Computed values

compound, space group, functional, result
Zn4PtZr5, P4/mmm, r²SCAN, Zr 4d contribution to N(EF) in states per eV per Zr atom 0.90; Pt 5d contribution to N(EF) in states per eV per Pt atom 0.50; Zn 3d contribution to N(EF) in states per eV per Zn atom 0.010
HfGaSn, Cmcm, r²SCAN, Hf 5d contribution to N(EF) in states per eV per Hf atom 0.75; Ga 4s contribution to N(EF) in states per eV per Ga atom 0.055; Ga 4p contribution to N(EF) in states per eV per Ga atom 0.21; Sn 5s contribution to N(EF) in states per eV per Sn atom 0.034; Sn 5p contribution to N(EF) in states per eV per Sn atom 0.24
ScPdAs, P21/m, r²SCAN, Sc 3d contribution to N(EF) in states per eV per Sc atom 0.20; Pd 4d contribution to N(EF) in states per eV per Pd atom 0.076; As 4s contribution to N(EF) in states per eV per As atom 0.003; As 4p contribution to N(EF) in states per eV per As atom 0.060
Y2CBi, P63/mmc, r²SCAN, Y 4d contribution to N(EF) in states per eV per Y atom 0.36; C 2p contribution to N(EF) in states per eV per C atom 0.014; Bi 6s contribution to N(EF) in states per eV per Bi atom 0.009; Bi 6p contribution to N(EF) in states per eV per Bi atom 0.30
Ba6AsTe2Cl3, C2/m, r2SCAN+rVV10, Ba 5d contribution to N(EF) in states per eV per Ba atom 0.65; As 4s contribution to N(EF) in states per eV per As atom 0.001; As 4p contribution to N(EF) in states per eV per As atom 0.052; Te 5s contribution to N(EF) in states per eV per Te atom 0.001; Te 5p contribution to N(EF) in states per eV per Te atom 0.034; Cl 3p contribution to N(EF) in states per eV per Cl atom 0.024
ordered HfGa1.5Al1.5, Pmmm, r²SCAN, Hf 5d contribution to N(EF) in states per eV per Hf atom 0.66; Ga 4s contribution to N(EF) in states per eV per Ga atom 0.094; Ga 4p contribution to N(EF) in states per eV per Ga atom 0.23; Al 3p contribution to N(EF) in states per eV per Al atom 0.19
SrAu2Al4, Pnma, r²SCAN, Sr 4d contribution to N(EF) in states per eV per Sr atom 0.37; Au 5d contribution to N(EF) in states per eV per Au atom 0.057; Al 3p contribution to N(EF) in states per eV per Al atom 0.28
W4TaTi, Cmmm, r²SCAN, Ti 3d contribution to N(EF) in states per eV per Ti atom 0.71; Ta 5d contribution to N(EF) in states per eV per Ta atom 0.43; W 5d contribution to N(EF) in states per eV per W atom 0.53
Hf6RuBi2, P-62m, r²SCAN, Hf 5d contribution to N(EF) in states per eV per Hf atom 0.71; Ru 4d contribution to N(EF) in states per eV per Ru atom 0.60; Bi 6s contribution to N(EF) in states per eV per Bi atom 0.006; Bi 6p contribution to N(EF) in states per eV per Bi atom 0.048
AlAgSc3, Cmcm, r²SCAN, Sc 3d contribution to N(EF) in states per eV per Sc atom 0.83; Ag 4d contribution to N(EF) in states per eV per Ag atom 0.12; Al 3p contribution to N(EF) in states per eV per Al atom 0.41
NiSrSi, P21/c, r²SCAN, Sr 4d contribution to N(EF) in states per eV per Sr atom 0.27; Ni 3d contribution to N(EF) in states per eV per Ni atom 0.36; Si 3p contribution to N(EF) in states per eV per Si atom 0.38
Cu4Y3Ge2, P-62m, r²SCAN, Y 4d contribution to N(EF) in states per eV per Y atom 0.69; Cu 3d contribution to N(EF) in states per eV per Cu atom 0.13; Ge 4s contribution to N(EF) in states per eV per Ge atom 0.011; Ge 4p contribution to N(EF) in states per eV per Ge atom 0.29